First-principles data

interstitial O near the Si(001)/Si$_{2}$N$_{2}$O interface, 3.8 Å into the Si from interface 2, bonded to 2 Si at charge 0 | HISS (remark: one site in one model; shallow levels aren't counted) | single stable charge state over the full range of E$_{F}$ in the Si gap 0.00 e